Computed values

Crystal & Symmetry & Theory & Remark & Result \\
\hline
Ca$_{2}$TeCl$_{2}$ & #164 & r2SCAN+rVV10 & doubtful & directional harmonic mean hole mass ⟨1/m$_{h}$*⟩⁻¹ 0.638 m_e \\
PbZn$_{2}$SnS$_{4}$ & #47 & DFT-HSE06 & doubtful: it includes the strain energy of another functional's geometry & E$_{form}$ -0.36 eV atom⁻¹ \\
PbZn$_{2}$S$_{3}$ & #156 & DFT-HSE06 & - & calculated E$_{g}$^dir 2.074 eV; directional harmonic mean hole mass ⟨1/m$_{h}$*⟩⁻¹ 0.594 m_e \\
Mg$_{2}$PbSe$_{2}$Te & #36 & PET-MAD-S 1.6 (machine-learned potential) & doubtful: it relaxed to a cell whose proportions differ from the given one's by over 8% & wavenumber of the lowest-lying optical phonon at the Brillouin zone centre (negative if imaginary) 38.06 1/cm \\